Computed values

Crystal & Case & Method & Remark & Stable charge q between the valence and conduction band edges of a-InGaZnO4 [e] \\
\hline
oxygen vacancy complexed with SH in the vicinity of the SiO2/InGaZnO4 interface (both amorphous, model 2) & at a depth of 1.2 Å in amorphous InGaZnO4 from interface 1 & DFT (r2SCAN) & one site in one model; shallow levels aren't counted; the passivant doesn't stay bonded at the defect; includes a wider rearrangement of the stack & 1 \\
missing O atom near the interface of amorphous Al2O3 with amorphous InGaZnO4 & mixed Ga/Zn coordination (3 Ga, 1 Zn), 3.9 Å inside a-InGaZnO4 from interface 2 & hybrid DFT (HSE06) & one site in one model; shallow levels aren't counted; a lower structure may be missing & 2 \\
F-decorated O vacancy near the interface of amorphous HfO2 on amorphous InGaZnO4 & at a depth of 0.8 Å in amorphous InGaZnO4 from interface 1 & DFT (r2SCAN) & one site in one model; shallow levels aren't counted; includes a wider rearrangement of the stack & 1 \\